{"formula": "gaseous HfCl2Br2", "case": "name: dibromodichlorohafnium", "xc": "G0W0@ωB97X-D3(BJ)//ωB97X-D3(BJ)", "remark": "not checked against measurements", "EB of occupied level 7 (numbered from the HOMO, degenerate levels grouped) [eV]": 12.9, "EB of occupied level 8 (numbered from the HOMO, degenerate levels grouped) [eV]": 13.1, "EB of occupied level 9 (numbered from the HOMO, degenerate levels grouped) [eV]": 13.5, "EB of occupied level 10 (numbered from the HOMO, degenerate levels grouped) [eV]": 14.1, "EB of occupied level 11 (numbered from the HOMO, degenerate levels grouped) [eV]": 24.0, "EB of occupied level 12 (numbered from the HOMO, degenerate levels grouped) [eV]": 25.0}
{"formula": "gaseous MoCl(NH2)", "case": "name: amidochloromolybdenum", "xc": "G0W0@ωB97X-D3(BJ)//ωB97X-D3(BJ)", "remark": "not checked against measurements", "EB of occupied level 7 (numbered from the HOMO, degenerate levels grouped) [eV]": 11.3, "EB of occupied level 8 (numbered from the HOMO, degenerate levels grouped) [eV]": 11.7, "EB of occupied level 9 (numbered from the HOMO, degenerate levels grouped) [eV]": 12.0, "EB of occupied level 10 (numbered from the HOMO, degenerate levels grouped) [eV]": 12.2, "EB of occupied level 11 (numbered from the HOMO, degenerate levels grouped) [eV]": 13.9, "EB of occupied level 12 (numbered from the HOMO, degenerate levels grouped) [eV]": 14.3}
{"formula": "gaseous IrH(chd)", "case": "name: (1,3-cyclohexadiene)hydridoiridium", "xc": "G0W0@ωB97X-D3(BJ)//ωB97X-D3(BJ)", "remark": "not checked against measurements", "EB of occupied level 7 (numbered from the HOMO, degenerate levels grouped) [eV]": 11.8, "EB of occupied level 8 (numbered from the HOMO, degenerate levels grouped) [eV]": 12.3, "EB of occupied level 9 (numbered from the HOMO, degenerate levels grouped) [eV]": 12.6, "EB of occupied level 10 (numbered from the HOMO, degenerate levels grouped) [eV]": 13.0, "EB of occupied level 11 (numbered from the HOMO, degenerate levels grouped) [eV]": 14.2, "EB of occupied level 12 (numbered from the HOMO, degenerate levels grouped) [eV]": 14.9}
{"formula": "gaseous SiCl", "case": "name: chlorosilylidyne radical", "xc": "G0W0@ωB97X-D3(BJ)//ωB97X-D3(BJ)", "remark": "not checked against measurements", "EB of occupied level 7 (numbered from the HOMO, degenerate levels grouped) [eV]": 16.5, "EB of occupied level 8 (numbered from the HOMO, degenerate levels grouped) [eV]": 25.6}
{"formula": "gaseous BH2(NH3)", "case": "name: amminedihydridoboron", "xc": "G0W0@ωB97X-D3(BJ)//ωB97X-D3(BJ)", "remark": "not checked against measurements", "EB of occupied level 7 (numbered from the HOMO, degenerate levels grouped) [eV]": 17.7, "EB of occupied level 8 (numbered from the HOMO, degenerate levels grouped) [eV]": 19.1, "EB of occupied level 9 (numbered from the HOMO, degenerate levels grouped) [eV]": 30.4}
{"formula": "gaseous Al(iPr)2", "case": "name: diisopropylaluminium", "xc": "G0W0@ωB97X-D3(BJ)//ωB97X-D3(BJ)", "remark": "not checked against measurements", "EB of occupied level 7 (numbered from the HOMO, degenerate levels grouped) [eV]": 12.0, "EB of occupied level 8 (numbered from the HOMO, degenerate levels grouped) [eV]": 13.6, "EB of occupied level 9 (numbered from the HOMO, degenerate levels grouped) [eV]": 14.1, "EB of occupied level 10 (numbered from the HOMO, degenerate levels grouped) [eV]": 14.7, "EB of occupied level 11 (numbered from the HOMO, degenerate levels grouped) [eV]": 15.3, "EB of occupied level 12 (numbered from the HOMO, degenerate levels grouped) [eV]": 18.9}
{"formula": "gaseous B(OEt)3", "case": "name: triethoxyborane (TEB)", "xc": "G0W0@ωB97X-D3(BJ)//ωB97X-D3(BJ)", "EB of occupied level 7 (numbered from the HOMO, degenerate levels grouped) [eV]": 14.6, "EB of occupied level 8 (numbered from the HOMO, degenerate levels grouped) [eV]": 15.3, "EB of occupied level 9 (numbered from the HOMO, degenerate levels grouped) [eV]": 15.8, "EB of occupied level 10 (numbered from the HOMO, degenerate levels grouped) [eV]": 17.2, "EB of occupied level 11 (numbered from the HOMO, degenerate levels grouped) [eV]": 17.8}
{"formula": "gaseous Ge(OAc)2", "case": "name: bis(acetato)germanium", "xc": "G0W0@ωB97X-D3(BJ)//ωB97X-D3(BJ)", "EB of occupied level 7 (numbered from the HOMO, degenerate levels grouped) [eV]": 14.9, "EB of occupied level 8 (numbered from the HOMO, degenerate levels grouped) [eV]": 16.1, "EB of occupied level 9 (numbered from the HOMO, degenerate levels grouped) [eV]": 16.4, "EB of occupied level 10 (numbered from the HOMO, degenerate levels grouped) [eV]": 16.5, "EB of occupied level 11 (numbered from the HOMO, degenerate levels grouped) [eV]": 16.9, "EB of occupied level 12 (numbered from the HOMO, degenerate levels grouped) [eV]": 17.0}
{"formula": "gaseous Ir(CO)(PH3)", "case": "name: carbonyl(phosphine)iridium", "xc": "G0W0@ωB97X-D3(BJ)//ωB97X-D3(BJ)", "remark": "not checked against measurements", "EB of occupied level 7 (numbered from the HOMO, degenerate levels grouped) [eV]": 9.0, "EB of occupied level 8 (numbered from the HOMO, degenerate levels grouped) [eV]": 12.0, "EB of occupied level 9 (numbered from the HOMO, degenerate levels grouped) [eV]": 14.8, "EB of occupied level 10 (numbered from the HOMO, degenerate levels grouped) [eV]": 15.4, "EB of occupied level 11 (numbered from the HOMO, degenerate levels grouped) [eV]": 15.8, "EB of occupied level 12 (numbered from the HOMO, degenerate levels grouped) [eV]": 18.6}
{"formula": "gaseous Rh(dmae)", "case": "name: (2-dimethylaminoethoxo)rhodium", "xc": "G0W0@ωB97X-D3(BJ)//ωB97X-D3(BJ)", "remark": "not checked against measurements; a ground state's spin is unsure; spin-contaminated", "EB of occupied level 7 (numbered from the HOMO, degenerate levels grouped) [eV]": 11.0, "EB of occupied level 8 (numbered from the HOMO, degenerate levels grouped) [eV]": 12.7, "EB of occupied level 9 (numbered from the HOMO, degenerate levels grouped) [eV]": 13.0, "EB of occupied level 10 (numbered from the HOMO, degenerate levels grouped) [eV]": 13.3, "EB of occupied level 11 (numbered from the HOMO, degenerate levels grouped) [eV]": 13.7, "EB of occupied level 12 (numbered from the HOMO, degenerate levels grouped) [eV]": 14.5}
{"formula": "gaseous Hf(NCO)2", "case": "name: bis(isocyanato)hafnium", "xc": "G0W0@ωB97X-D3(BJ)//ωB97X-D3(BJ)", "remark": "not checked against measurements", "EB of occupied level 7 (numbered from the HOMO, degenerate levels grouped) [eV]": 17.8, "EB of occupied level 8 (numbered from the HOMO, degenerate levels grouped) [eV]": 18.2, "EB of occupied level 9 (numbered from the HOMO, degenerate levels grouped) [eV]": 28.6, "EB of occupied level 10 (numbered from the HOMO, degenerate levels grouped) [eV]": 34.2}
{"formula": "gaseous SiH(NMe2)2", "case": "name: bis(dimethylamido)hydridosilicon", "xc": "G0W0@ωB97X-D3(BJ)//ωB97X-D3(BJ)", "remark": "not checked against measurements", "EB of occupied level 7 (numbered from the HOMO, degenerate levels grouped) [eV]": 12.3, "EB of occupied level 8 (numbered from the HOMO, degenerate levels grouped) [eV]": 12.4, "EB of occupied level 9 (numbered from the HOMO, degenerate levels grouped) [eV]": 13.2, "EB of occupied level 10 (numbered from the HOMO, degenerate levels grouped) [eV]": 13.9, "EB of occupied level 11 (numbered from the HOMO, degenerate levels grouped) [eV]": 14.1, "EB of occupied level 12 (numbered from the HOMO, degenerate levels grouped) [eV]": 15.1}
{"formula": "gaseous La(OMe)2", "case": "name: dimethoxolanthanum", "xc": "G0W0@ωB97X-D3(BJ)//ωB97X-D3(BJ)", "remark": "not checked against measurements", "EB of occupied level 7 (numbered from the HOMO, degenerate levels grouped) [eV]": 20.9, "EB of occupied level 8 (numbered from the HOMO, degenerate levels grouped) [eV]": 21.2, "EB of occupied level 9 (numbered from the HOMO, degenerate levels grouped) [eV]": 25.2, "EB of occupied level 10 (numbered from the HOMO, degenerate levels grouped) [eV]": 25.4, "EB of occupied level 11 (numbered from the HOMO, degenerate levels grouped) [eV]": 25.4, "EB of occupied level 12 (numbered from the HOMO, degenerate levels grouped) [eV]": 29.7}
{"formula": "gaseous Zr(SH)2", "case": "name: bis(sulfanyl)zirconium", "xc": "G0W0@ωB97X-D3(BJ)//ωB97X-D3(BJ)", "remark": "not checked against measurements; a ground state's spin is unsure", "EB of occupied level 7 (numbered from the HOMO, degenerate levels grouped) [eV]": 13.8, "EB of occupied level 8 (numbered from the HOMO, degenerate levels grouped) [eV]": 21.7, "EB of occupied level 9 (numbered from the HOMO, degenerate levels grouped) [eV]": 36.3, "EB of occupied level 10 (numbered from the HOMO, degenerate levels grouped) [eV]": 37.4}
{"formula": "gaseous LaCl3(OMe2)", "case": "name: trichloro(dimethyl ether)lanthanum", "xc": "G0W0@ωB97X-D3(BJ)//ωB97X-D3(BJ)", "remark": "not checked against measurements", "EB of occupied level 7 (numbered from the HOMO, degenerate levels grouped) [eV]": 15.8, "EB of occupied level 8 (numbered from the HOMO, degenerate levels grouped) [eV]": 18.0, "EB of occupied level 9 (numbered from the HOMO, degenerate levels grouped) [eV]": 18.1, "EB of occupied level 10 (numbered from the HOMO, degenerate levels grouped) [eV]": 22.8, "EB of occupied level 11 (numbered from the HOMO, degenerate levels grouped) [eV]": 22.9, "EB of occupied level 12 (numbered from the HOMO, degenerate levels grouped) [eV]": 23.4}
{"formula": "gaseous NbCl5", "case": "name: niobium pentachloride", "xc": "G0W0@ωB97X-D3(BJ)//ωB97X-D3(BJ)", "remark": "not checked against measurements", "EB of occupied level 7 (numbered from the HOMO, degenerate levels grouped) [eV]": 14.4, "EB of occupied level 8 (numbered from the HOMO, degenerate levels grouped) [eV]": 24.9, "EB of occupied level 9 (numbered from the HOMO, degenerate levels grouped) [eV]": 25.4, "EB of occupied level 10 (numbered from the HOMO, degenerate levels grouped) [eV]": 25.8}
{"formula": "gaseous SiCl(NH2)3", "case": "name: triaminochlorosilane", "xc": "G0W0@ωB97X-D3(BJ)//ωB97X-D3(BJ)", "EB of occupied level 7 (numbered from the HOMO, degenerate levels grouped) [eV]": 14.5, "EB of occupied level 8 (numbered from the HOMO, degenerate levels grouped) [eV]": 14.9, "EB of occupied level 9 (numbered from the HOMO, degenerate levels grouped) [eV]": 16.7, "EB of occupied level 10 (numbered from the HOMO, degenerate levels grouped) [eV]": 17.2, "EB of occupied level 11 (numbered from the HOMO, degenerate levels grouped) [eV]": 18.1}
{"formula": "gaseous CoCp(PMe3)", "case": "name: (cyclopentadienyl)(trimethylphosphine)cobalt", "xc": "G0W0@ωB97X-D3(BJ)//ωB97X-D3(BJ)", "remark": "not checked against measurements", "EB of occupied level 7 (numbered from the HOMO, degenerate levels grouped) [eV]": 7.9, "EB of occupied level 8 (numbered from the HOMO, degenerate levels grouped) [eV]": 8.1, "EB of occupied level 9 (numbered from the HOMO, degenerate levels grouped) [eV]": 8.9, "EB of occupied level 10 (numbered from the HOMO, degenerate levels grouped) [eV]": 9.4, "EB of occupied level 11 (numbered from the HOMO, degenerate levels grouped) [eV]": 10.0, "EB of occupied level 12 (numbered from the HOMO, degenerate levels grouped) [eV]": 10.4}
{"formula": "gaseous Mg(EtCp)", "case": "name: (ethylcyclopentadienyl)magnesium", "xc": "G0W0@ωB97X-D3(BJ)//ωB97X-D3(BJ)", "remark": "not checked against measurements", "EB of occupied level 7 (numbered from the HOMO, degenerate levels grouped) [eV]": 13.1, "EB of occupied level 8 (numbered from the HOMO, degenerate levels grouped) [eV]": 13.4, "EB of occupied level 9 (numbered from the HOMO, degenerate levels grouped) [eV]": 13.6, "EB of occupied level 10 (numbered from the HOMO, degenerate levels grouped) [eV]": 14.5, "EB of occupied level 11 (numbered from the HOMO, degenerate levels grouped) [eV]": 15.4, "EB of occupied level 12 (numbered from the HOMO, degenerate levels grouped) [eV]": 16.6}
{"formula": "gaseous Ru(allyl)", "case": "name: (allyl)ruthenium", "xc": "G0W0@ωB97X-D3(BJ)//ωB97X-D3(BJ)", "remark": "not checked against measurements", "EB of occupied level 7 (numbered from the HOMO, degenerate levels grouped) [eV]": 7.9, "EB of occupied level 8 (numbered from the HOMO, degenerate levels grouped) [eV]": 9.2, "EB of occupied level 9 (numbered from the HOMO, degenerate levels grouped) [eV]": 10.4, "EB of occupied level 10 (numbered from the HOMO, degenerate levels grouped) [eV]": 12.7, "EB of occupied level 11 (numbered from the HOMO, degenerate levels grouped) [eV]": 13.2, "EB of occupied level 12 (numbered from the HOMO, degenerate levels grouped) [eV]": 14.1}
{"formula": "gaseous TaCl4(OMe)", "case": "name: tetrachloro(methoxo)tantalum", "xc": "G0W0@ωB97X-D3(BJ)//ωB97X-D3(BJ)", "remark": "not checked against measurements", "EB of occupied level 7 (numbered from the HOMO, degenerate levels grouped) [eV]": 13.6, "EB of occupied level 8 (numbered from the HOMO, degenerate levels grouped) [eV]": 13.8, "EB of occupied level 9 (numbered from the HOMO, degenerate levels grouped) [eV]": 14.4, "EB of occupied level 10 (numbered from the HOMO, degenerate levels grouped) [eV]": 16.6, "EB of occupied level 11 (numbered from the HOMO, degenerate levels grouped) [eV]": 17.2, "EB of occupied level 12 (numbered from the HOMO, degenerate levels grouped) [eV]": 23.1}
{"formula": "gaseous In(NEtMe)2", "case": "name: bis(ethylmethylamido)indium", "xc": "G0W0@ωB97X-D3(BJ)//ωB97X-D3(BJ)", "remark": "not checked against measurements", "EB of occupied level 7 (numbered from the HOMO, degenerate levels grouped) [eV]": 12.3, "EB of occupied level 8 (numbered from the HOMO, degenerate levels grouped) [eV]": 12.3, "EB of occupied level 9 (numbered from the HOMO, degenerate levels grouped) [eV]": 12.4, "EB of occupied level 10 (numbered from the HOMO, degenerate levels grouped) [eV]": 13.2, "EB of occupied level 11 (numbered from the HOMO, degenerate levels grouped) [eV]": 14.2, "EB of occupied level 12 (numbered from the HOMO, degenerate levels grouped) [eV]": 14.5}
{"formula": "gaseous MoO2(OiPr)", "case": "name: isopropoxodioxomolybdenum", "xc": "G0W0@ωB97X-D3(BJ)//ωB97X-D3(BJ)", "remark": "not checked against measurements", "EB of occupied level 7 (numbered from the HOMO, degenerate levels grouped) [eV]": 13.3, "EB of occupied level 8 (numbered from the HOMO, degenerate levels grouped) [eV]": 13.4, "EB of occupied level 9 (numbered from the HOMO, degenerate levels grouped) [eV]": 13.6, "EB of occupied level 10 (numbered from the HOMO, degenerate levels grouped) [eV]": 14.2, "EB of occupied level 11 (numbered from the HOMO, degenerate levels grouped) [eV]": 14.2, "EB of occupied level 12 (numbered from the HOMO, degenerate levels grouped) [eV]": 14.5}
{"formula": "gaseous BCl2(NMe3)", "case": "name: dichloro(trimethylamine)boron", "xc": "G0W0@ωB97X-D3(BJ)//ωB97X-D3(BJ)", "remark": "not checked against measurements", "EB of occupied level 7 (numbered from the HOMO, degenerate levels grouped) [eV]": 12.9, "EB of occupied level 8 (numbered from the HOMO, degenerate levels grouped) [eV]": 13.1, "EB of occupied level 9 (numbered from the HOMO, degenerate levels grouped) [eV]": 13.2, "EB of occupied level 10 (numbered from the HOMO, degenerate levels grouped) [eV]": 14.2, "EB of occupied level 11 (numbered from the HOMO, degenerate levels grouped) [eV]": 14.5, "EB of occupied level 12 (numbered from the HOMO, degenerate levels grouped) [eV]": 15.3}
{"formula": "gaseous Ga(MeCp)Me", "case": "name: methyl(methylcyclopentadienyl)gallium", "xc": "G0W0@ωB97X-D3(BJ)//ωB97X-D3(BJ)", "remark": "not checked against measurements", "EB of occupied level 7 (numbered from the HOMO, degenerate levels grouped) [eV]": 12.4, "EB of occupied level 8 (numbered from the HOMO, degenerate levels grouped) [eV]": 12.7, "EB of occupied level 9 (numbered from the HOMO, degenerate levels grouped) [eV]": 13.3, "EB of occupied level 10 (numbered from the HOMO, degenerate levels grouped) [eV]": 13.8, "EB of occupied level 11 (numbered from the HOMO, degenerate levels grouped) [eV]": 14.0, "EB of occupied level 12 (numbered from the HOMO, degenerate levels grouped) [eV]": 14.6}
{"formula": "gaseous BCl(NMe2)", "case": "name: chloro(dimethylamido)boron", "xc": "G0W0@ωB97X-D3(BJ)//ωB97X-D3(BJ)", "remark": "not checked against measurements", "EB of occupied level 7 (numbered from the HOMO, degenerate levels grouped) [eV]": 14.6, "EB of occupied level 8 (numbered from the HOMO, degenerate levels grouped) [eV]": 14.9, "EB of occupied level 9 (numbered from the HOMO, degenerate levels grouped) [eV]": 15.3, "EB of occupied level 10 (numbered from the HOMO, degenerate levels grouped) [eV]": 16.1, "EB of occupied level 11 (numbered from the HOMO, degenerate levels grouped) [eV]": 16.3, "EB of occupied level 12 (numbered from the HOMO, degenerate levels grouped) [eV]": 17.6}
{"formula": "gaseous HfCp", "case": "name: (cyclopentadienyl)hafnium", "xc": "G0W0@ωB97X-D3(BJ)//ωB97X-D3(BJ)", "remark": "not checked against measurements", "EB of occupied level 7 (numbered from the HOMO, degenerate levels grouped) [eV]": 14.1, "EB of occupied level 8 (numbered from the HOMO, degenerate levels grouped) [eV]": 17.9, "EB of occupied level 9 (numbered from the HOMO, degenerate levels grouped) [eV]": 18.4, "EB of occupied level 10 (numbered from the HOMO, degenerate levels grouped) [eV]": 22.9, "EB of occupied level 11 (numbered from the HOMO, degenerate levels grouped) [eV]": 27.3}
{"formula": "gaseous HNiPr2", "case": "name: diisopropylamine", "xc": "G0W0@ωB97X-D3(BJ)//ωB97X-D3(BJ)", "EB of occupied level 7 (numbered from the HOMO, degenerate levels grouped) [eV]": 13.8, "EB of occupied level 8 (numbered from the HOMO, degenerate levels grouped) [eV]": 14.1, "EB of occupied level 9 (numbered from the HOMO, degenerate levels grouped) [eV]": 15.1, "EB of occupied level 10 (numbered from the HOMO, degenerate levels grouped) [eV]": 15.6, "EB of occupied level 11 (numbered from the HOMO, degenerate levels grouped) [eV]": 15.8, "EB of occupied level 12 (numbered from the HOMO, degenerate levels grouped) [eV]": 16.6}
{"formula": "gaseous CoCp(N2)", "case": "name: (cyclopentadienyl)(dinitrogen)cobalt", "xc": "G0W0@ωB97X-D3(BJ)//ωB97X-D3(BJ)", "remark": "not checked against measurements", "EB of occupied level 7 (numbered from the HOMO, degenerate levels grouped) [eV]": 8.8, "EB of occupied level 8 (numbered from the HOMO, degenerate levels grouped) [eV]": 8.9, "EB of occupied level 9 (numbered from the HOMO, degenerate levels grouped) [eV]": 10.0, "EB of occupied level 10 (numbered from the HOMO, degenerate levels grouped) [eV]": 10.3, "EB of occupied level 11 (numbered from the HOMO, degenerate levels grouped) [eV]": 12.8, "EB of occupied level 12 (numbered from the HOMO, degenerate levels grouped) [eV]": 13.0}
{"formula": "gaseous PF2Cl", "case": "name: chlorodifluorophosphine", "xc": "G0W0@ωB97X-D3(BJ)//ωB97X-D3(BJ)", "EB of occupied level 7 (numbered from the HOMO, degenerate levels grouped) [eV]": 19.1}
{"formula": "gaseous SiH3(hmds)", "case": "name: (bis(trimethylsilyl)amino)silane", "xc": "G0W0@ωB97X-D3(BJ)//ωB97X-D3(BJ)", "EB of occupied level 7 (numbered from the HOMO, degenerate levels grouped) [eV]": 12.7, "EB of occupied level 8 (numbered from the HOMO, degenerate levels grouped) [eV]": 13.5, "EB of occupied level 9 (numbered from the HOMO, degenerate levels grouped) [eV]": 13.8, "EB of occupied level 10 (numbered from the HOMO, degenerate levels grouped) [eV]": 14.3, "EB of occupied level 11 (numbered from the HOMO, degenerate levels grouped) [eV]": 14.7, "EB of occupied level 12 (numbered from the HOMO, degenerate levels grouped) [eV]": 15.0}
{"formula": "gaseous NiF2", "case": "name: nickel difluoride", "xc": "G0W0@ωB97X-D3(BJ)//ωB97X-D3(BJ)", "remark": "not checked against measurements", "EB of occupied level 7 (numbered from the HOMO, degenerate levels grouped) [eV]": 15.1, "EB of occupied level 8 (numbered from the HOMO, degenerate levels grouped) [eV]": 15.4, "EB of occupied level 9 (numbered from the HOMO, degenerate levels grouped) [eV]": 15.5, "EB of occupied level 10 (numbered from the HOMO, degenerate levels grouped) [eV]": 17.4, "EB of occupied level 11 (numbered from the HOMO, degenerate levels grouped) [eV]": 17.4, "EB of occupied level 12 (numbered from the HOMO, degenerate levels grouped) [eV]": 18.0}